{"compound": "otherwise bare GaAs(110)", "system": "reaction In(CH3)2* → InCH3* + CH3(g) (desorption of a radical) at a surface As atom, 1.35 nm² cell", "method": "r2SCAN+rVV10", "In-C interatomic distance before bond rupture [Å]": 2.16}